## ordered Sc0.75Al0.25N (Imm2)
DFT (PBEsol) results
average distance from Sc to its 4 nearest neighbors: 2.120 Å